Calculated properties

With SevenNet-l3i5 (machine-learned potential), we obtain for Mn2Ni4ZnSi (space group R-3m) (remark: without LO-TO splitting) a highest zone-center phonon of 285 cm⁻¹.
With DFT-PBEsol, we obtain for Au3Sn (space group P-6m2) a density of states within about 0.2 eV of the Fermi level of 0.314 states/eV per atom and a mean Fermi velocity of 11.36 10⁵ m/s.
With SevenNet-l3i5 (machine-learned potential), we obtain for TlAlSiO4 (space group P63) (remark: without LO-TO splitting) a highest zone-center phonon of 1033 cm⁻¹.
Calculations on Ru2Co2Cu3Al7 (space group P4mm) with DFT-PBE yield a density of states within about 0.4 eV of the Fermi level of 0.397 states/eV per atom, a spin polarisation near the Fermi level of 0.07 % and a largest spin moment on one atom of 0.298 μB.